Computed values

According to DD-PBE0 on HSE06 geometries, Ag_C in cubic diamond (carbon) (charge +2, spin 1/2, about C3v symmetry, nucleus: Ag with 12 C at 1.89 to 2.56 Å, part of the defect, 1.89 Å from the atom with the most spin) (remark: transition-metal guests' couplings missed their lab check; the orbital term is left out, and may be large) has an axial ¹⁰⁷Ag hyperfine coupling b (A∥ = a + 2b) of -36.4 MHz.
At the DFT-HSE06 level, the N_O–Ag_Zn complex in zincite (zinc oxide) (charge 0, spin 1, about C1 symmetry, nucleus: Ag with 1 N at 2.02 Å and 3 O at 2.15 to 2.25 Å, part of the defect, 2.02 Å from the atom with the most spin) (remark: transition-metal guests' couplings missed their lab check; the ground state is unsure; rough, as it's sensitive to the k-mesh; the orbital term is left out, and may be large) shows an axial ¹⁰⁷Ag hyperfine coupling b (A∥ = a + 2b) of -18.3 MHz.